According to r2SCAN + spin-orbit coupling, electrons in AgIn2SbTe2 (space group Cmc21) (remark: The undoped crystal's own electrons and holes change the coefficient by 10 μV/K or more up to 10¹⁸ per cm³ at 600 K and up to 10¹⁹ at 900 K, and the second set's often at heavier doping and lower temperature too. Those values hang on the gap, and on giving electrons and holes the same relaxation time. r2SCAN usually makes a gap too narrow. HSE06 gives these bands a gap of 0.35 eV) has a S (600 K, doping 1e+18 cm⁻³) of -137 uV/K, a S (600 K, doping 1e+19 cm⁻³) of -124 uV/K and a S (600 K, doping 1e+20 cm⁻³) of -128 uV/K.
According to r²SCAN, CuMnHfS4 (space group Imma) has an rms displacement of Cu along the a axis at 298 K of 0.108 Å, an rms displacement u_rms of Cu along [010] at T = 298 K of 0.106 Å, a u_rms,∥c(Cu, 298 K) of 0.106 Å, an rms displacement of Mn along the a axis at 298 K of 0.086 Å, an rms displacement u_rms of Mn along [010] at T = 298 K of 0.088 Å and a u_rms,∥c(Mn, 298 K) of 0.111 Å.
According to HSE06 + spin-orbit coupling, epsilon-Ag2O11V4 (space group C2/m, no. 12) has an equilibrium electron-hole pair density of the undoped crystal at 900 K of 7e+15 per cm³.
At the HSE06 level, Ba2CaCu2ZnO6 (space group P4/mmm) shows a high-frequency relative permittivity of 4.21, a refractive index n of 2.05, a birefringence Δn of 0.138, a sub-bandgap reflectance of 0.119 and an electronic polarizability volume of 22.9 Å³ per formula unit.
At the r2SCAN+U and HSE06 level, spinel Cr2O4Zn shows a high-frequency relative permittivity of 4.38, an ionic contribution to the dielectric constant of 4.81, a refractive index n of 2.09, a birefringence Δn of 0.000, a sub-bandgap reflectance of 0.125 and an electronic polarizability volume of 9.14 Å³ per formula unit.
At the r²SCAN level, O11Pr2Te4 (space group C2/c, no. 15) (at 600 K) shows a κ_ph of 1.2 W/mK, an isotope-pure lattice thermal conductivity (LTC) of 1.2 W/mK, a lattice thermal conductivity at a grain size of 100 nm of 1.1 W/mK, a lattice thermal diffusivity (D_lat) of 0.50 mm²/s, a volumetric heat capacity at constant volume of 2.46 MJ/(m³ K) and a mode-heat-capacity-weighted average anharmonic linewidth as a percentage of frequency of 6.2.
At the r²SCAN level, O6RhSr3Y (space group R-3c, no. 167) shows an α_a (300 K) of 13.4 ×10⁻⁶ K⁻¹, a b-axis CTE at room temperature of 13.4 ×10⁻⁶ K⁻¹ and a coefficient of thermal expansion (CTE) in the c direction at room temperature of 6.9 ×10⁻⁶ K⁻¹.
According to r²SCAN, YSc3S6 (space group P21/m) (at 600 K) has a heat-carrier mean free path (median) of 7.3 nm, a κ-weighted median phonon speed of 3.0 km/s and a median heat-carrier lifetime of 2.4 ps.
At the r2SCAN+rVV10 level, HfMnSe4 (space group P2/m, no. 10) (at 300 K) shows an a-axis phonon thermal conductivity κ_ph of 5.2 W/mK, a lattice thermal conductivity along [010] of 9.0 W/mK and a κ_L,c of 1.2 W/mK.
At the r2SCAN+U and HSE06 level, Ba3CaMo2O9 (space group C2, no. 5) shows a strongest infrared line wavenumber of 567 cm-1, an intensity of the strongest IR band of 2108 km/mol, a total IR intensity of 17950 km/mol and a highest longitudinal-optic (LO) polar mode frequency of 809 cm-1.
According to HSE06 + spin-orbit coupling, electrons in MgHgSe2 (space group P3m1) has a S (900 K, doping 1e+18 cm⁻³) of -358 uV/K and a S (900 K, doping 1e+19 cm⁻³) of -177 uV/K.
According to r²SCAN, Ga5P3Se2S (space group Pmm2) has an energy above the hull (EAH) of 5 meV per atom, an E_coh per atom of 3.56 eV/atom and a mass per unit volume of 4.34 g cm⁻³.
According to r²SCAN, C15 Ir2La has a plasma frequency of 2.5 eV, a square root of the mean-square Fermi velocity of 0.40 ×10⁶ m/s, a logarithmic average phonon frequency ω_log of 10 meV, a root-mean-square phonon energy ħω_2 weighted by electron–phonon coupling of 12 meV, a product λ⟨ω²⟩ of electron-phonon coupling strength and mean-square phonon energy of 36 meV² and a phonon energy at which the cumulative electron-phonon coupling λ(ω) reaches half its total of 9.7 meV.
At the r²SCAN level, HNa2O5PZn (space group P21/c, no. 14) (remark: without LO-TO splitting) shows a maximum zone-center phonon frequency (no LO-TO splitting) of 3433 cm-1.
According to r²SCAN, Ge2B2O5 (space group P1) (at 300 K) has a percentage ratio of third-order to harmonic forces under classical thermal sampling of 12, a 4ph percentage of the scattering rate of heat-carrying modes of 11 and a coherences' conductivity κ_C as a percentage of total lattice thermal conductivity of 13.
According to r2SCAN and r2SCAN+rVV10, In2MgSe2Te2 (space group C2, no. 5) has a static relative permittivity of 9.8.